{"compound": "a single Mo adatom on W(110) with Si in a quarter of its top layer", "method": "r2SCAN+rVV10", "remark": "this method missed its lab check on metal adatoms; the added element's arrangement is assumed", "adatom adsorption energy E_ads (gas-phase atom as zero, negative if bound) [eV]": -4.839}
{"compound": "single Ru adatom on Cu(100) with Pd in a quarter of its top layer", "method": "GGA-PBEsol", "remark": "the same calculation in r2SCAN+rVV10 missed its lab check on metal adatoms; the added element's arrangement is assumed", "adatom adsorption energy E_ads (gas-phase atom as zero, negative if bound) [eV]": -4.418}
{"compound": "single Cu adatom on a 1-ML pseudomorphic Ni overlayer on Ru(0001)", "method": "RPBE", "remark": "the same calculation in r2SCAN+rVV10 missed its lab check on metal adatoms; the added element's arrangement is assumed", "adatom adsorption energy E_ads (gas-phase atom as zero, negative if bound) [eV]": -2.573}
{"compound": "a single Co adatom on Mo(110) with W in a quarter of its top layer", "method": "RPBE", "remark": "the same calculation in r2SCAN+rVV10 missed its lab check on metal adatoms; functionals disagree on its spin; the added element's arrangement is assumed", "adatom adsorption energy E_ads (gas-phase atom as zero, negative if bound) [eV]": -4.059}
{"compound": "isolated Sn adatom on Co(0001)", "method": "r2SCAN+rVV10", "remark": "this method missed its lab check on metal adatoms", "adatom adsorption energy E_ads (gas-phase atom as zero, negative if bound) [eV]": -4.234}
{"compound": "single Mo adatom on a 1-ML pseudomorphic Ti overlayer on Ta(110)", "method": "GGA-PBEsol", "remark": "the same calculation in r2SCAN+rVV10 missed its lab check on metal adatoms; the added element's arrangement is assumed", "adatom adsorption energy E_ads (gas-phase atom as zero, negative if bound) [eV]": -5.494}
{"compound": "a single Mo adatom on one layer of pseudomorphic Ir on Rh(111)", "method": "RPBE", "remark": "the same calculation in r2SCAN+rVV10 missed its lab check on metal adatoms; the added element's arrangement is assumed", "adatom adsorption energy E_ads (gas-phase atom as zero, negative if bound) [eV]": -4.791}
{"compound": "a single Ru adatom on Nb(100)", "method": "r2SCAN+rVV10", "remark": "this method missed its lab check on metal adatoms", "adatom adsorption energy E_ads (gas-phase atom as zero, negative if bound) [eV]": -7.421}